Computed values

1. rhombohedral HfWCSi (R3m), under 20 GPa pressure: DFT (r2SCAN) unit cell dimension a 3.149 Å, c-axis length 18.30 Å, volumetric mass density 12.76 g cm⁻³, mean nearest-neighbor separation 2.240 Å, min. Hf–1NN distance 2.199 Å, longest Hf–X distance (X = first-shell neighbor) 2.199 Å
2. orthorhombic Li2HgGeS2Se2 (Fmm2), +2% (001) biaxial strain, out-of-plane dimension fixed: SCAN+rVV10 electron band mass 0.18 mₑ
3. cubic MnPtPdSi (F-43m), under 4 GPa pressure: DFT-PBEsol net magnetization 0.98 μB per atom
4. ScPtCuSn (F-43m): r²SCAN+D3(BJ)-ATM average volume per atom 16.8 Å^3/atom
5. monoclinic ZnTlGaSe2Te2 (C2), at the lattice parameters of ZnInGaSe2Te2: DFT-PBEsol elastic-constant Debye temperature T_D 184.3 K
6. orthorhombic Mo3MnIr4 (Cmmm): PET-OMat-S (machine-learned potential) B_0 239 GPa
7. Fe2PtNi3 (P4/mmm), -2.4% biaxial strain in the (001) plane: DFT-PBEsol perpendicular strain ε_⊥ along the (001) normal 2.715 %
8. tetragonal RbGaHf2O6 (P4/mmm): GLLB-SC theoretical band gap 4.34 eV
9. monoclinic WMoSSe3 (Pm): GFN1-xTB (tight binding) (remark: doubtful: it relaxed to a cell whose proportions differ from the given one's by over 8%) electron band mass 0.82 mₑ
10. cubic WCo7 (Fm-3m): DFT-PBEsol average volume per atom 10.9 Å^3/atom
11. trigonal ScGe2BiTe5 (P3m1): vdW-DF-C09 theoretical direct band gap 0.707 eV
12. trigonal Ni5AuIn9 (P31m): HSE12s near-Fermi-level density of states (DOS, window half-width ≈ 0.4 eV) 0.228 states/eV per atom